Calculated properties

SrSi$_7$P$_{10}$ (space group P1); r2SCAN meta-GGA; ΔE$_f$ -0.34 eV atom⁻¹
Mn₃Li₂RbSbAs₂ (space group No. 129); r2SCAN meta-GGA; ΔE$_f$ -0.61 eV atom⁻¹